First-principles data

According to hybrid DFT (HSE06), hexagonal ZrO (+1.5% (0001) biaxial strain, out-of-plane dimension fixed) has a density of states within about 0.2 eV of the Fermi level of 0.025 states/eV per atom. At the PET-MAD-S 1.6 (machine-learned potential) level, CdSe [R3m] shows a bulk modulus of 48 GPa. In experiments on CdSe (P63mc), the bulk modulus is 53 GPa. According to vdW-DF2, AlZnMg6 [Cmmm] (P4/mmm ordering) has a density of states within about 0.4 eV of the Fermi level of 0.397 states/eV per atom. According to r2SCANh, wurtzite-stannite ZnCu2GeSe4 (+1.6% (100) biaxial strain, out-of-plane dimension fixed) has a calculated band gap of 0.7 eV. In experiments on unstrained ZnCu2GeSe4 (phase not stated), the band gap is 1.63 eV (direct). At the DFT (r2SCAN) level, In2STe2 [Imm2] shows a bulk modulus of 20 GPa. According to PET-MAD-S 1.6 (machine-learned potential), Cu7Rh [Fm-3m] has a lowest optical phonon at the zone centre (negative if imaginary) of 89.17 cm⁻¹. According to DFT (r2SCAN), AlIn2GaN4 [I4/mmm] has a volume of 11 Å³ per atom. According to PET-OMAD-S (machine-learned potential), Rh5Cu2 [Immm] (-2.4% uniaxial strain along [001]) has a volume of 13 Å³ per atom.